Simulation summary

LiAl<sub>3</sub> (space group #221), Al self-interstitial / GGA-PBEsol (remark: the same calculation in r2SCAN missed its lab check on diffusion in compounds; its lowest form is Al on Li's site plus Li interstitial) / diffusion energy barrier: 0.39 eV / activation enthalpy of diffusion, ΔH<sub>f</sub> + ΔH<sub>m</sub>, at stoichiometry and 300 °C: 2.56 eV / activation energy for migration, measured from the lowest-lying metastable configuration on the path: 0.00 eV
MoOBr<sub>2</sub>* → MoOBr* + Br* on the Si-terminated Mo<sub>3</sub>Si(110) surface / r2SCAN+rVV10//rev-vdW-DF2 (remark: the same calculation in rev-vdW-DF2 missed its lab check) / activation barrier relative to the adsorbed reactant: 0.20 eV
gas-phase reaction W(NH2)6 → W(NH2)5 + NH2 / PBE0-D3(BJ) (remark: not checked against measurements) / bond dissociation energy at 298 K (as an enthalpy): 214.0 kJ mol⁻¹ / ΔS<sub>rxn</sub> at 298 K and 1 bar: 201 J/(mol K)
adsorbed AlHCl<sub>2</sub> on Co(0001) / optB88-vdW//rev-vdW-DF2 (remark: the same calculation in rev-vdW-DF2 missed its lab check; a bond is so stretched that an adsorbate may be little more than its pieces; some starts fell apart, so it may be short-lived) / adsorption energy ΔE<sub>ads</sub> (exothermic negative): -1.73 eV / energy of formation from Al(s), HCl(g) and H<sub>2</sub>(g): -3.64 eV
a 5-atom Ru cluster on monolayer WSe2, lowest form found, unreacted with the surface / GGA-PBEsol (remark: the same calculation in r2SCAN+rVV10 missed its lab check) / energy gain per atom on clustering of isolated adatoms (positive if clustering is favourable): 1.61 eV / ΔE for detaching one adatom to infinite separation on the surface: 2.28 eV / energy per atom relative to the bulk metal: 3.09 eV / per-atom atomization energy of the supported cluster, to free atoms and the bare surface: 4.68 eV
β-Si3N4(0001) with 6.0 NH2 and 6.0 NH per nm², reaction N-H* + SiH2I2 → N-SiH2I* + HI (first ligand exchange), 1.50 nm² cell / RPBE//r2SCAN+rVV10 (remark: not checked against measurements) / energy of adsorption before reaction, with negative values for bound states: 0.53 eV / ΔE<sub>rxn</sub> from the separated reactants to the separated products: 0.34 eV / reaction energy from separated reactants to adsorbed products, before desorption: 0.28 eV / desorption energy of the volatile product: 0.06 eV
gaseous SnCpMe3, name: (cyclopentadienyl)trimethyltin / B2GP-PLYP-D3(BJ)//ωB97X-D3(BJ) (remark: not checked against measurements) / vertical ionization energy: 7.96 eV / adiabatic IP: 7.46 eV / adiabatic EA (anion rearranges during geometry optimization): 0.03 eV / vertical detachment energy of the isomerized anion: 1.75 eV
NaTaO<sub>3</sub> (perovskite), (001) film at -2% biaxial strain, space group Pnma / GGA-PBEsol (remark: not checked against measurements) / strain energy referenced to the fully relaxed, stress-free cell: 44.2 meV per formula unit / mean biaxial stress (negative if compressive): -6.1 GPa
Σ3(22-1)/(001)[1-10] asymmetric tilt GB in diamond cubic Si / r²SCAN (remark: from thin grains and few k-points, so it can be tenths of an eV off; the two grains' band edges are offset, which narrows the gap) / topmost occupied level with respect to the bulk VBM: 0.23 eV / lowest unoccupied level with respect to the bulk conduction band bottom: -0.24 eV
one extra H2O molecule (intact or dissociated into two OH groups) in low-density a-InGaZnO<sub>4</sub> (4.75 g/cm³), at a site beside a void where it rests at charge 0 as two hydroxyls, with O bonded to Zn at 2.08 Å, In at 2.22 Å, Zn at 2.23 Å, and O bonded to Zn at 2.01 Å, In at 2.36 Å, In at 2.37 Å / HSE06 (relaxed in HSE06) (remark: a learned potential made the glass; not checked against measurements, and a related check on crystals missed; one site in one model) / E(2 OH) − E(intact molecule): -0.48 eV
[Sn(OH)<sub>4</sub>(H<sub>2</sub>O)<sub>2</sub>](aq) + HSO<sub>4</sub>⁻(aq) + H⁺(aq) ⇌ [Sn(SO<sub>4</sub>)(OH)<sub>2</sub>(H<sub>2</sub>O)<sub>3</sub>](aq) + H<sub>2</sub>O, ligand, in any protonation state: sulfate / ωB97M-V/SMD//B3LYP-D4 with 12 explicit outer waters (remark: not checked against measurements, and ωB97M-V/SMD's mean absolute error on binding constants is 1.8 log units) / common logarithm of the reaction equilibrium constant at 25 °C: 4.8 / ΔG°_rxn(25 °C): -27.4 kJ mol⁻¹
gaseous Si(nPr)⁻, triplet, anion of: propylsilicon / PBE0-D3(BJ)//ωB97X-D3(BJ) (remark: the singlet is spin-contaminated, so the true gap is probably about twice this) / S–T gap E<sub>singlet</sub> − E<sub>triplet</sub> (without ZPVE): 0.21 eV
anatase-phase TiO<sub>2</sub> with 2 Bi substituted for Ti and 1 O atom removed in a cell of 12 formula units, lowest arrangement found, stress-free, space group P1, the ideal anatase cell's axes a ≤ b / PBEsol on r2SCAN+rVV10 geometries (remark: this method missed its lab check; the anatase cell is partly reconstructed) / optical dielectric constant along the a axis: 6.12 / high-frequency dielectric constant along b: 6.26 / high-frequency dielectric constant along c: 5.85
HfF4(100), ligand transfer F* + SiCl2(CH3)2 → Cl* + SiFCl(CH3)2, which hands Cl to a top Hf atom (originally bonded to 6 F), 1.52 nm² cell / rev-vdW-DF2//r2SCAN+rVV10 (remark: not checked against measurements) / energy of adsorption before the reaction step (negative if bound): -0.73 eV / ΔE<sub>rxn</sub> (separated reactants → separated products): -0.17 eV / reaction energy from the separated reactants to the adsorbed products, before desorption: -0.66 eV / energy to desorb the gaseous product: 0.49 eV
TiN(100) (clean surface), (diethylamino)trimethylsilane adsorbed, 1.16 nm² cell / rev-vdW-DF2//r2SCAN+rVV10 (remark: not checked against measurements) / molecular adsorption energy (negative if bound): -0.79 eV
CH<sub>3</sub>CH<sub>2</sub>OH* → CH<sub>2</sub>CH<sub>2</sub>OH* + H* on Ir(111) already carrying 11.6 × 10¹⁴ F adatoms/cm², 1.03 nm² cell / harmonic transition-state theory on optB88-vdW//rev-vdW-DF2 (remark: the same calculation in rev-vdW-DF2 missed its lab check on clean surfaces' barriers) / log10(k<sub>1</sub>/s⁻¹), forward step, T = 200 °C: 6.9 / log10(k<sub>1</sub>/s⁻¹), forward step, T = 300 °C: 7.9 / log10(k<sub>1</sub>/s⁻¹), forward step, T = 400 °C: 8.6 / log10 k<sub>b</sub> (s⁻¹ per site, unit coverages) at 300 °C: 7.4